Computed values

Within PBEsol ΔSCF on r2SCAN+rVV10 geometries, a Cl atom (in ClMoO2; bonded to Mo) of the adsorbed product of the step MoO2Cl2 → MoO2Cl* + Cl* on bare InAs(110) (coverage 0.64 per nm²) (remark: not checked against measurements; the product may have lower forms; less sure, as electrons probably drifted into a level that the hole pulls down) is found to have a chemical shift ΔE_b of the chlorine 2p3/2 binding energy relative to chlorine bonded to molybdenum in MoO2Cl2 vapour of -2.49 eV.
Within PBEsol ΔSCF on r2SCAN+rVV10 geometries, a Cl atom (in Cl3Hf; bonded to Hf; Cl-Hf 2.38 Å; one of 2 alike) of the adsorbed product of the step S-H* + HfCl4 → S-HfCl3* + HCl on Ge(100)-(2×1) slab with one SH at the same end of every dimer in a row and one H at the opposite end (coverage 0.78 per nm²) (remark: not checked against measurements; the product may have lower forms) is found to have a chemical shift ΔE_b of the chlorine 2p3/2 binding energy relative to chlorine bonded to hafnium in HfCl4 vapour of -2.56 eV.